First-principles data

Li4AuCuSb2 in R3m by r²SCAN → ΔHf -0.5 eV per atom
ordered InP0.6Sb0.4(100) surface in Imm2, 8.6 Å thick film by r2SCAN+D3(BJ) → valence band maximum below the vacuum level 5.2 eV
Mo3Co3SnGeSi2 in Pm by r2SCAN+rVV10 → ΔHf 0.0 eV per atom
Cd3SSe2(10-10) surface in P-3m1, 13.6 Å thick film by optB88-vdW (remark: doubtful: the gap is so narrow that the bands may be crossed or inverted) → calculated lowest direct band-gap energy E_dir 0.149 eV